DFT results

1. dissociation of adsorbed CH₃CH(CH₃)NH₂ into CH₃CH(CH₃)NH* and H* on Al-terminated NiAl(100): r2SCAN+rVV10//rev-vdW-DF2 (remark: the same calculation in rev-vdW-DF2 missed its lab check) Ea from the adsorbed reactant 0.92 eV, apparent activation energy relative to the gas-phase reactant -0.70 eV